Compound, Space group, Case, Theory, Remark, Net moment [μB/atom]
K2RbErI6, R3, -, DFT-PBEsol, -, 0.3
Ti2FeCoAl8, #139, -, DFT-PBEsol, -, 0.1
CaRu2S2O4, C2, -, hybrid DFT (HSE06), doubtful, 0.0
Ta2VPd9, #164, -, MVS, -, 0.3
Cr5Al4Si, #123, -, DFT-PBEsol, -, 1.1
MnTe, #36, "+2.4% [100] uniaxial strain, lateral dimensions fixed", DFT-PBEsol, -, 0.0
Cs2MoOBr5, #107, (001)-plane biaxial strain: -1.5%, DFT (r2SCAN), -, 0.1
Ba2CrTaO6, #225, -, Hartree-Fock, not the ground state, 0.3